HSE gives the (001) surface of F4 Mg1 Mn1 (space group C2/c, #15) (3.6 Å slab) a surface formation energy of 0.47 J/m².
GGA-PBEsol predicts that the (110) surface of Ag1 Cs1 K1 Sb1 (space group Ama2, #40) (7.7 Å slab) has a surface formation energy of 0.41 J/m².
SevenNet-0 (machine-learned potential) gives the (11-20) surface of C2 Ge1 In1 Ti4 (space group P-6m2, #187) (6.2 Å slab) a surface formation energy of 1.85 J/m².
PET-MAD-S 1.6 (machine-learned potential) predicts that the (010) surface of Hg1 Se2 Zn1 (space group Cm, #8) (8.3 Å slab) has a surface formation energy of 0.29 J/m².
GGA-PBEsol gives the (100) surface of Sr5N2S2 (space group C2/m) (11.3 Å film) a surface formation energy of 0.44 J/m².
GAM predicts that the (001) surface of Fe2Al (space group I41/amd) (5.6 Å film) (remark: doubtful: it includes the strain energy of another functional's geometry) has a surface formation energy of 2.37 J/m².
GGA-PBEsol gives the (110) surface of La4Ag3Cu (space group P4/mmm) (5.2 Å film) a surface formation energy of 0.86 J/m².
vdW-DF3-opt1 gives the (110) surface of Cl1 F3 Pd1 Rb2 (space group Amm2, #38) (3.5 Å slab) (remark: doubtful: it includes the strain energy of another functional's geometry) a surface formation energy of 0.23 J/m².
GGA-PBEsol predicts that the (010) surface of Pd2 Sb1 Sr1 (space group Pnma, #62) (10.6 Å slab) has a surface formation energy of 1.12 J/m².
HSE gives the (110) surface of Ag2 As1 Mn2 S6 (space group C2/m, #12) (5.1 Å slab) (remark: not the ground state; doubtful: it includes the strain energy of another functional's geometry) a surface formation energy of 0.23 J/m².
MACE-MPA-0 (machine-learned potential) predicts that the (10-11) surface of Ni1 Pd2 Sn4 (space group R-3m, #166) (10.8 Å slab) has a surface formation energy of 0.67 J/m².
r2SCAN+SOC gives the (100) surface of As2 Hf1 S2 Zr1 (space group Imm2, #44) (7.1 Å slab) (remark: doubtful: it includes the strain energy of another functional's geometry) a surface formation energy of 1.36 J/m².